crystal, space group, theory, E_surf [J/m²]
Zr₃TiWMnGe₃ (0 0 1), Immm, r2SCAN, 1.63
Ta₄Rh₉Pt₇ (1 0 2), Pm, r2SCAN, 2.31
BaPtBi (101̄2), P6̄m2, r2SCAN, 0.66
LaBiO₄ (1 1 1), P2/c, r2SCAN, 0.78